Simulation summary

compound	space group	system	method	remark	lattice constant a [Å]	lattice constant c [Å]	density [g/cm³]	mean distance to the nearest neighbour [Å]	shortest distance from Fe to its first shell of neighbours [Å]	longest distance from Fe to its first shell of neighbours [Å]
rhombohedral FePSe3	R-3	at 6 GPa	PBE+D3(BJ)	doubtful	6.136	15.47	6.393	2.296	2.341	2.357